formula	symmetry	system	functional	remark	result
tetragonal VW2NbSi8	P4/mmm, no. 123	-	LAK	-	calculated E_gap 0.00 eV
orthorhombic PdNi2AgSn2	Cmmm, no. 65	-	r²SCAN	-	density of states within about 0.2 eV of the Fermi energy 0.486 states/eV per atom
monoclinic K3GeSe3	C2/m, no. 12	-	r²SCAN	-	calculated E_gap 2.32 eV
tetragonal Rb2CdF4	I4/mmm, no. 139	-	vdW-DF3-opt1	-	average electron effective mass 0.50 m₀
monoclinic Li4H2O2BrCl	Pm, no. 6	-	HSE	-	calculated direct gap Eg,dir 5.165 eV
tetragonal HfZr2Al	P4/mmm, no. 123	-	optPBE-vdW	without LO-TO splitting	maximum zone-center phonon frequency (no LO-TO splitting) 240 cm-1
tetragonal Cs2GaCl5	I4mm, no. 107	same cell size and shape as Cs2InCl5	r²SCAN	-	static dielectric constant ε0 5.7
tetragonal Co4PdPt3	I4/mmm, no. 139	-	PET-OMat-S (machine-learned potential)	-	volume 13.4 A^3/atom
rhombohedral Pb2Zn2Se3Te	R3m, no. 160	same cell size and shape as Cd2Zn2Se3Te	HSE	-	calculated E_gap 1.01 eV
tetragonal LaMnFePb2	I-4m2, no. 119	-	GGA-PBEsol	not the ground state; without LO-TO splitting	maximum zone-center phonon frequency (no LO-TO splitting) 194 cm-1
Yb6LuScO2	Fm-3m	-	GGA-PBEsol	-	heat of formation -1.07 eV per atom
triclinic ordered Al0.5Ga1.5Te3	P1, no. 1	-	GGA-PBEsol	-	volume 30.8 A^3/atom
orthorhombic GeSi5	Imm2, no. 44	uniaxially strained by -1.5% along [010]	PET-MAD-S 1.6 (machine-learned potential)	-	mean κ_lat (T = 300 K) 65.57 W/m-K; lattice thermal conductivity (κxx + κyy + κzz)/3 at 300 K with one isotope per element 72.13 W/m-K
orthorhombic Ag2CdPbS2Se2	Fmm2, no. 42	-	SevenNet-l3i5 (machine-learned potential)	-	volume 27.8 A^3/atom
Ga2Te3	I41md	+0.75% biaxial strain in the (001) plane	PET-MAD-S 1.6 (machine-learned potential)	-	volume 35.8 A^3/atom
tetragonal RbCsMgCl4	I4mm, no. 107	-	vdW-DF2	-	heat of formation -2.40 eV per atom